DFT results

DFT (PBEsol) predicts that K2 Mg1 S4 Sn1 (I4̄2m, no. 121) has a m_h* (harmonic average over directions) of 1.002 m₀, an arithmetic mean of the Voigt and Reuss shear moduli of 15.43 GPa, a polycrystalline Young's modulus (Hill) of 38.74 GPa, a c11 of 49.35 GPa and a c12 of 10.47 GPa.